DFT results

1. Ge2Si (C2), (100) surface plane, film thickness: 8.3 Å, termination: H: GGA-PBEsol ionisation energy 5.02 eV
2. intermetallic La2AuCu2 (P4/mbm): GGA-PBEsol (remark: doubtful: it relaxed to a cell whose proportions differ from the given one's by over 8%) DOS within ~0.4 eV of EF 0.799 states/eV per atom
3. Mo2GaB (P63/mmc): GGA-PBEsol (remark: without LO-TO splitting) highest Γ-point phonon frequency 682 cm⁻¹
4. copper nickel germanide Cu2Ni3Ge2 (R-3m), neutral H interstitial, 28-atom supercell, elemental reference states: AM05 (remark: doubtful: it includes the strain energy of another functional's geometry) E_form 0.34 eV
5. MoNi2 (Cmcm): GGA-PBEsol B0 261 GPa
6. magnesium platinum gallium germanide Mg3PtGa3Ge2 (P-62m), (10-10) surface plane, d_slab = 11.7 Å: r²SCAN average nearest-neighbour interatomic distance 2.598 Å, slab thickness between the outermost nuclei 10.19 Å, shortest nearest-neighbor distance 2.507 Å
7. Ba4PtP, (001) film, about 10 Å thick (on the ordered crystal's own axes), with Rh for the outermost Pt: r²SCAN DOS within ~0.2 eV of EF 0.373 states/eV per atom, spin polarisation in the vicinity of the Fermi level 44.08 %, highest spin moment of any atom 0.022 Bohr magnetons
8. tantalum niobium vanadium nitride Ta2NbVN4 (P-6m2), Fe incorporated on the vanadium sublattice, 1 of 4 replaced: r²SCAN (remark: doubtful: the moment doesn't fit the electron count, so bands are partly filled on this k-mesh) total spin magnetic moment of the cell 2.875 Bohr magnetons, highest spin moment of any atom 3.200 Bohr magnetons
9. lithium niobium oxide Li2NbO3 (C2/m), (010) surface plane, d_slab = 13.2 Å: SevenNet-0 (machine-learned potential) specific surface energy 1.39 J/m2
10. MnHfF6 (R-3): PBEsol+U (remark: doubtful) direction-averaged hole mass mh (harmonic mean) 1.671 m₀
11. Mg2Sc2Au2AgZn (P-4m2), neutral Sc-site vacancy, 32-atom supercell: SOGGA11 DOS within ~0.4 eV of EF 0.549 states/eV per atom
12. calcium titanium tungsten oxide CaTi2WO8 (C2/m), (010) surface plane, d_slab = 9.6 Å: r²SCAN calculated band-gap energy 2.20 eV
13. hcp Ni, (11-20) surface plane, d_slab = 6.1 Å: DFT-LDA (remark: doubtful: it includes the strain energy of another functional's geometry) specific surface energy 2.86 J/m2; vs observed: Ni (Fm-3m): mean surface energy = 1.9 J/m² (solid-vapour, near melting point)
14. palladium platinum selenide PdPt3Se8 (R-3): GGA-PBEsol V/N 19.2 Å^3/atom
15. SrAu3 (R-3m), (10-10) surface, 12.1 Å film: HSE DOS within ~0.2 eV of EF 0.247 states/eV per atom
16. intermetallic MgAu3Cu (C2/c), neutral Au-on-Mg antisite defect, 30-atom supercell: r²SCAN DOS within ~0.4 eV of EF 0.278 states/eV per atom